DFT results

According to DFT-PBEsol, HgP₂ (space group P4₃2₁2) has a shear modulus (Hill average) of 32.56 GPa, a Young's modulus (Hill average) of 83.90 GPa, an elastic constant C11 of 93.84 GPa, an elastic constant C12 of 47.38 GPa and an elastic constant C13 of 50.26 GPa.
At the DFT-PBE level, BeZnO₂ (space group Pmn2₁) (-2% (001) biaxial strain) shows a mean in-plane stress, positive in tension of -6.917 GPa.
At the DFT (LDA) level, CdBe3SSe3 (space group R3m) (remark: without LO-TO splitting) shows a top optical phonon of 545 cm⁻¹.
At the DFT-PBEsol level, Co₂PBi (space group P6̄m2) shows a density of states within about 0.2 eV of the Fermi level of 0.463 states/eV per atom and a mean Fermi velocity of 4.539 10⁵ m/s.
According to DFT-r2SCAN, LiCrAs₂O₇ (space group C2) has a net moment of 0.27 μB per atom.
According to DFT (LDA), SnGe₇Se₈ (space group Cm) has a hole mass (harmonic mean over directions) of 0.340 m_e.
According to DFT-PBEsol, GeSi₃O₈ (space group C2/m) (under an applied pressure of 6 GPa) has a volume of 8.1 Å³ per atom.
At the revPBE level, BaSrRu₂O₆ (space group Amm2) shows a volume of 13.2 Å³ per atom.
According to DFT-PBEsol, NiFe (space group P4/mmm) has a volume of 10.7 Å³ per atom.
According to PET-OMat-S (machine-learned potential), CuGa₂O₄ (space group Fd3̄m) (remark: not the ground state) has a volume of 10.8 Å³ per atom.
According to DFT-PBEsol, HfZr₅N₆ (space group C2/m) (uniaxial [010] strain of +1.5%) has a lattice constant a of 5.546 Å, a lattice constant b of 9.789 Å, a lattice constant c of 5.547 Å, a density of 8.421 g/cm³, a mean distance to the nearest neighbour of 2.253 Å and a shortest distance from Zr to its first shell of neighbours of 2.267 Å.
According to rigid-ion Morse (force field), Mg₂SnSiO₆ (space group R3) (+1.5% (0001) biaxial strain) has an energy relative to the unstrained cell of 5.929 meV/atom and a mean in-plane stress, positive in tension of 6.008 GPa.